Simulation summary

In3Al3N4P2 in No. 156, at the lattice parameters of In3Al3N4As2; DFT-r2SCAN; avg. NN distance rNN 2.116 Å; average of the 4 shortest interatomic distances from the P site 2.349 Å
Ta2Nb4AsP5 in No. 44, (001) in-plane biaxial strain of +1.5%, no out-of-plane cell relaxation; DFT-PBEsol; avg. NN distance rNN 2.543 Å; shortest Nb nearest-neighbour distance 2.529 Å; distance from niobium to the furthest atom in its first coordination sphere 2.621 Å
InGa2AlO6 in R3, +1% biaxial strain in the (0001) plane, other dimensions held; DFT-PBE; avg. NN distance rNN 1.967 Å; shortest O nearest-neighbour distance 1.925 Å; distance from oxygen to the furthest atom in its first coordination sphere 2.301 Å
Al2PAs in No. 115, +4.5% shear deformation between [001] and [110]; DFT-PBE; avg. NN distance rNN 2.410 Å; shortest As nearest-neighbour distance 2.448 Å; distance from arsenic to the furthest atom in its first coordination sphere 2.480 Å
alpha-LiH2N, (110) in-plane biaxial strain of -4.5%, no out-of-plane cell relaxation; DFT-r2SCAN; avg. NN distance rNN 1.270 Å; shortest H nearest-neighbour distance 1.016 Å; distance from hydrogen to the furthest atom in its first coordination sphere 1.019 Å
PtS2, 2D form, in-plane strain: +2%, biaxial; DFT-PBEsol; avg. NN distance rNN 2.393 Å; distance between the outermost atomic planes 2.360 Å; shortest Pt nearest-neighbour distance 2.393 Å; distance from platinum to the furthest atom in its first coordination sphere 2.393 Å
GeSi5N8 in No. 166, (0001) in-plane biaxial strain of +1.5%, no out-of-plane cell relaxation; DFT-PBEsol; avg. NN distance rNN 1.837 Å; shortest Si nearest-neighbour distance 1.802 Å; distance from silicon to the furthest atom in its first coordination sphere 1.929 Å
IrNiSi2 in No. 25, (001) in-plane biaxial strain of +2%, no out-of-plane cell relaxation; DFT-PBEsol; avg. NN distance rNN 2.378 Å; shortest Ni nearest-neighbour distance 2.315 Å; distance from nickel to the furthest atom in its first coordination sphere 2.964 Å
InGaBi2 in No. 115, at the lattice parameters of InGaSb2; DFT-PBEsol; avg. NN distance rNN 2.707 Å; average of the 4 shortest interatomic distances from the Bi site 2.739 Å
HfSSe, 2D form, in-plane strain: +2%, biaxial; DFT-r2SCAN; avg. NN distance rNN 2.594 Å; distance between the outermost atomic planes 3.200 Å; shortest Se nearest-neighbour distance 2.671 Å; distance from selenium to the furthest atom in its first coordination sphere 2.698 Å
GeBi2Se2Te2, 2D form; DFT-PBE; avg. NN distance rNN 2.926 Å; distance between the outermost atomic planes 10.97 Å; unit cell dimension a 4.237 Å; average of the 6 shortest interatomic distances from the Bi site 3.074 Å
CrS2, 2D form; DFT-PBE; avg. NN distance rNN 2.292 Å; distance between the outermost atomic planes 2.943 Å; unit cell dimension a 3.043 Å; average of the 6 shortest interatomic distances from the Cr site 2.292 Å